First-principles data

Task: estimate the DFT (PBEsol) result for disorder due to antisite defects in IrSi (iridium monosilicide) in Pnma, #62 (long-range order parameter 0.90, where 1 is ordered and 0 random) (remark: a cell changed shape, which a film might not allow).
Answer: density ρ 12.8 g cm⁻³ and (V − V_perfect)/V_perfect at equal number of lattice sites (uncertainty ≥ 0.5 pp) 1.6 %

Task: estimate the r²SCAN+rVV10 result for Yb-doped monoclinic HfO2 (P21/c) with Yb on 6.25% of cation sites and charge-compensating vacancies on 1.56% of O sites (stress-free, one quasi-random Hf30Yb2O63 cell).
Answer: density ρ 10.083 g cm⁻³ and effective polar phonon frequency 343 1/cm

Q: What does r²SCAN+rVV10 give for Pca2₁ Hf0.25Zr0.75O2 (stress-free, one quasi-random Zr24Hf8O64 cell)?
A: The density ρ is 7.148 g cm⁻³ and the effective polar phonon frequency is 309 1/cm.

Task: estimate the DFT (PBEsol) result for randomly distributed H_N substitutional defects in TaN (tantalum mononitride) in Fm-3m, #225 (5.8 per 100 lattice sites, or 12% of the N sites) (remark: the perfect host distorts too).
Answer: density ρ 15.5 g cm⁻³ and (V − V_perfect)/V_perfect at equal number of lattice sites (uncertainty ≥ 0.5 pp) -0.9 %

Task: estimate the r²SCAN+rVV10 result for tetragonal (P42/nmc) Hf0.5Zr0.5O2 doped with 6.25 at.% Ce (cation basis) (clamped to the polar phase's (001) plane at 0% biaxial strain, in its own lowest orientation, one quasi-random Hf15Zr15Ce2O64 cell).
Answer: density ρ 8.177 g cm⁻³ and effective polar phonon frequency 168 1/cm

Task: estimate the r²SCAN+rVV10 result for Y-doped wurtzite GaN with Y on 33.3% of cation sites ((0001) film at +1% biaxial strain, one quasi-random Ga32Y16N48 cell).
Answer: density ρ 5.601 g cm⁻³, effective polar phonon frequency perpendicular to the c axis 473 1/cm and effective polar phonon frequency along the c axis 381 1/cm

Task: estimate the r²SCAN+rVV10 result for wurtzite Al0.75Sc0.25N with La on 8.33% of the cation sites ((0001) film at -1% biaxial strain, one quasi-random Al32Sc12La4N48 cell).
Answer: density ρ 3.848 g cm⁻³, effective polar phonon frequency perpendicular to the c axis 558 1/cm and effective polar phonon frequency along the c axis 458 1/cm

Q: What does r²SCAN+rVV10 give for monoclinic (P21/c) HfO2 with La on 6.25% of the cation sites, Ce on 3.12% of the cation sites and compensating vacancies on 1.56% of the O sites (stress-free, one quasi-random Hf29La2CeO63 cell)?
A: The density ρ is 9.790 g cm⁻³ and the effective polar phonon frequency is 324 1/cm.

Task: estimate the r²SCAN+rVV10 result for Sc-doped monoclinic ZrO2 (P21/c) with Sc on 6.25% of cation sites and charge-compensating vacancies on 1.56% of O sites (clamped to the polar phase's (001) plane at +2% biaxial strain, in its own lowest orientation, one quasi-random Zr30Sc2O63 cell).
Answer: density ρ 5.655 g cm⁻³ and effective polar phonon frequency 350 1/cm

Task: estimate the r²SCAN+rVV10 result for monoclinic (P21/c) Hf0.5Zr0.5O2 with Sc on 6.25% of the cation sites and compensating vacancies on 1.56% of the O sites (clamped to the polar phase's (001) plane at +1% biaxial strain, in its own lowest orientation, one quasi-random Hf15Zr15Sc2O63 cell).
Answer: density ρ 7.670 g cm⁻³ and effective polar phonon frequency 339 1/cm

Q: What does rev-vdW-DF2 give for solid Ru(C5H5)2 (molecular crystal, space group Pnma, 4 formula units per primitive cell)?
A: The density ρ is 1.970 g cm⁻³, the shortest of the three unit-cell edge lengths is 6.962 Å, the lattice constant along the cell axis of intermediate length is 8.770 Å, the length of the longest crystallographic axis is 12.770 Å and the lowest optical phonon frequency ω_opt(Γ) is 25 1/cm.

Task: estimate the DFT (PBEsol) result for disorder due to antisite defects in NiSi2 (nickel disilicide) in Fm-3m, #225 (long-range order parameter 0.74, where 1 is ordered and 0 random).
Answer: density ρ 4.78 g cm⁻³ and (V − V_perfect)/V_perfect at equal number of lattice sites (uncertainty ≥ 0.5 pp) 1.8 %